Simulation summary

- LiAg3O4 (space group Cmmm), (021) surface: r2SCAN meta-GGA surface energy 0.71 J/m²